DFT results

crystal	symmetry	case	theory	vacuum work function [eV]
orthorhombic TiTaAl₄(010) surface	Amm2, No. 38	7.8 Å thin film	DFT (PBEsol)	4.40
orthorhombic TiWSi₄(110) surface	F222, No. 22	4.0 Å thin film	optB86b-vdW	4.40